DFT results

## La$_{3}$Pt$_{8}$Ga (R3m)
DFT-r2SCAN results
Ga 4s electron count per atom (filled states): 1.4
occupied Ga 4s band center relative to the Fermi level: -5.97 eV
Ga 4p electron count per atom (filled states): 1.9
occupied Ga 4p band center relative to the Fermi level: -3.40 eV